strained H:Si(001)-2×1 (ε_∥ = −3.0%), neutral Ga atom on Si's site, slab area 2.22 nm² per cell by RPBE//r²SCAN+rVV10 (remark: r2SCAN+rVV10 missed its lab check) → segregation energy from the ninth atomic layer to the top atomic layer (negative if favourable) -0.08 eV, segregation energy from the ninth atomic layer to the second atomic layer (negative if favourable) 0.02 eV, segregation energy from the ninth atomic layer to the third atomic layer (between the dimer rows) (negative if favourable) -0.18 eV, segregation energy from the ninth atomic layer to the third atomic layer (under a dimer row) (negative if favourable) 0.13 eV, segregation energy from the ninth atomic layer to the fourth atomic layer (between the dimer rows) (negative if favourable) -0.11 eV, segregation energy from the ninth atomic layer to the fourth atomic layer (under a dimer row) (negative if favourable) 0.16 eV